Calculated properties

α-cristobalite SiO2(101) surface with 4.9 single silanol groups per nm², band of the O-H stretch of hydrogen-bonded OH bonded to Ge (the higher in wavenumber of 2 such; one mode per cell) at the reacting site before the step Ge-O-H* + Hf(NMe2)4 → Ge-O-Hf(NMe2)3* + HNMe2 (earlier: GeCl4 binds at O-H and loses Cl as HCl, then H2O replaces the grafted group's Cl with OH, releasing HCl (three times)), slab model with a cell area of 1.6 nm²
functional: GGA-PBEsol
mean internuclear distance r of the bonds taking part in the stretch: 0.996 Å